{"formula": "Y3NiPt2Pb3", "sg": "P-62m", "xc": "r²SCAN", "σ_abs/V for a small spherical nanoparticle in water at λ = 400–700 nm [μm²/μm³]": 13, "σ_abs/V for a small spherical nanoparticle in water at λ = 700–1350 nm [μm²/μm³]": 4.0}
{"formula": "trigonal Zn2FrF6", "sg": "P-31m", "xc": "r²SCAN", "σ_abs/V for a small spherical nanoparticle in water at λ = 400–700 nm [μm²/μm³]": 11, "σ_abs/V for a small spherical nanoparticle in water at λ = 700–1350 nm [μm²/μm³]": 10}
{"formula": "CaAg3Zn2", "sg": "Cmcm", "xc": "r²SCAN", "σ_abs/V for a small spherical nanoparticle in water at λ = 400–700 nm [μm²/μm³]": 21, "σ_abs/V for a small spherical nanoparticle in water at λ = 700–1350 nm [μm²/μm³]": 3.5}
{"formula": "monoclinic Pt4Rh2Sb", "sg": "C2/m", "xc": "r²SCAN", "σ_abs/V for a small spherical nanoparticle in water at λ = 400–700 nm [μm²/μm³]": 13, "σ_abs/V for a small spherical nanoparticle in water at λ = 700–1350 nm [μm²/μm³]": 2.8}
{"formula": "trigonal InAuSb", "sg": "P3m1", "xc": "r2SCAN+rVV10", "σ_abs/V for a small spherical nanoparticle in water at λ = 400–700 nm [μm²/μm³]": 7.6, "σ_abs/V for a small spherical nanoparticle in water at λ = 700–1350 nm [μm²/μm³]": 2.4}
{"formula": "Cu2HgSnTeS3", "sg": "Cm", "xc": "r²SCAN", "σ_abs/V for a small spherical nanoparticle in water at λ = 400–700 nm [μm²/μm³]": 9.8, "σ_abs/V for a small spherical nanoparticle in water at λ = 700–1350 nm [μm²/μm³]": 3.7}
{"formula": "hexagonal AuPdMg", "sg": "P6_3/mmc", "xc": "r²SCAN", "σ_abs/V for a small spherical nanoparticle in water at λ = 400–700 nm [μm²/μm³]": 25, "σ_abs/V for a small spherical nanoparticle in water at λ = 700–1350 nm [μm²/μm³]": 4.0}
{"formula": "orthorhombic Al3CuRh2Zr2Hf", "sg": "Amm2", "xc": "r²SCAN", "σ_abs/V for a small spherical nanoparticle in water at λ = 400–700 nm [μm²/μm³]": 13, "σ_abs/V for a small spherical nanoparticle in water at λ = 700–1350 nm [μm²/μm³]": 3.5}
{"formula": "monoclinic InCu2Mg8", "sg": "C2/m", "xc": "r²SCAN", "σ_abs/V for a small spherical nanoparticle in water at λ = 400–700 nm [μm²/μm³]": 8.7, "σ_abs/V for a small spherical nanoparticle in water at λ = 700–1350 nm [μm²/μm³]": 1.8}
{"formula": "tetragonal ZnPd6Nb", "sg": "P4/mmm", "xc": "r²SCAN", "σ_abs/V for a small spherical nanoparticle in water at λ = 400–700 nm [μm²/μm³]": 8.8, "σ_abs/V for a small spherical nanoparticle in water at λ = 700–1350 nm [μm²/μm³]": 2.7}
{"formula": "cubic GaPtPdMg", "sg": "F-43m", "xc": "r²SCAN", "σ_abs/V for a small spherical nanoparticle in water at λ = 400–700 nm [μm²/μm³]": 34, "σ_abs/V for a small spherical nanoparticle in water at λ = 700–1350 nm [μm²/μm³]": 2.6}
{"formula": "rhombohedral Ti3ON", "sg": "R3c", "xc": "r²SCAN", "σ_abs/V for a small spherical nanoparticle in water at λ = 400–700 nm [μm²/μm³]": 14, "σ_abs/V for a small spherical nanoparticle in water at λ = 700–1350 nm [μm²/μm³]": 5.0}
{"formula": "tetragonal Ga4Zn3MgLa2", "sg": "P-4m2", "xc": "r²SCAN", "σ_abs/V for a small spherical nanoparticle in water at λ = 400–700 nm [μm²/μm³]": 13, "σ_abs/V for a small spherical nanoparticle in water at λ = 700–1350 nm [μm²/μm³]": 5.2}
{"formula": "tetragonal ZnNbTi6", "sg": "P4/mmm", "xc": "r²SCAN", "σ_abs/V for a small spherical nanoparticle in water at λ = 400–700 nm [μm²/μm³]": 15, "σ_abs/V for a small spherical nanoparticle in water at λ = 700–1350 nm [μm²/μm³]": 4.7}
{"formula": "cubic Ir4InSe8", "sg": "F-43m", "xc": "r²SCAN", "σ_abs/V for a small spherical nanoparticle in water at λ = 400–700 nm [μm²/μm³]": 10, "σ_abs/V for a small spherical nanoparticle in water at λ = 700–1350 nm [μm²/μm³]": 3.0}
{"formula": "tetragonal SnV2Ta", "sg": "P4/mmm", "xc": "r²SCAN", "σ_abs/V for a small spherical nanoparticle in water at λ = 400–700 nm [μm²/μm³]": 11, "σ_abs/V for a small spherical nanoparticle in water at λ = 700–1350 nm [μm²/μm³]": 3.1}
{"formula": "tetragonal Ir4NiW3", "sg": "I4/mmm", "xc": "r²SCAN", "σ_abs/V for a small spherical nanoparticle in water at λ = 400–700 nm [μm²/μm³]": 8.1, "σ_abs/V for a small spherical nanoparticle in water at λ = 700–1350 nm [μm²/μm³]": 3.2}
{"formula": "CaAg4Si2", "sg": "Cmmm", "xc": "r²SCAN", "σ_abs/V for a small spherical nanoparticle in water at λ = 400–700 nm [μm²/μm³]": 24, "σ_abs/V for a small spherical nanoparticle in water at λ = 700–1350 nm [μm²/μm³]": 7.5}
{"formula": "tetragonal Pd12NbCa3", "sg": "P4/mmm", "xc": "r²SCAN", "σ_abs/V for a small spherical nanoparticle in water at λ = 400–700 nm [μm²/μm³]": 14, "σ_abs/V for a small spherical nanoparticle in water at λ = 700–1350 nm [μm²/μm³]": 4.3}
{"formula": "orthorhombic Th2YP3", "sg": "Immm", "xc": "r²SCAN", "σ_abs/V for a small spherical nanoparticle in water at λ = 400–700 nm [μm²/μm³]": 8.2, "σ_abs/V for a small spherical nanoparticle in water at λ = 700–1350 nm [μm²/μm³]": 21}
{"formula": "tetragonal Ga2IrRhLi4", "sg": "P-4m2", "xc": "r²SCAN", "σ_abs/V for a small spherical nanoparticle in water at λ = 400–700 nm [μm²/μm³]": 22, "σ_abs/V for a small spherical nanoparticle in water at λ = 700–1350 nm [μm²/μm³]": 4.4}
{"formula": "orthorhombic LaSe2S", "sg": "Cmcm", "xc": "r2SCAN+rVV10", "σ_abs/V for a small spherical nanoparticle in water at λ = 400–700 nm [μm²/μm³]": 39, "σ_abs/V for a small spherical nanoparticle in water at λ = 700–1350 nm [μm²/μm³]": 0.79}
{"formula": "CaSn2Se4", "sg": "Cmcm", "xc": "r2SCAN+rVV10", "σ_abs/V for a small spherical nanoparticle in water at λ = 400–700 nm [μm²/μm³]": 7.3, "σ_abs/V for a small spherical nanoparticle in water at λ = 700–1350 nm [μm²/μm³]": 6.9}
{"formula": "Mg3Ni9C2P", "sg": "P-3m1", "xc": "r²SCAN", "σ_abs/V for a small spherical nanoparticle in water at λ = 400–700 nm [μm²/μm³]": 23, "σ_abs/V for a small spherical nanoparticle in water at λ = 700–1350 nm [μm²/μm³]": 6.2}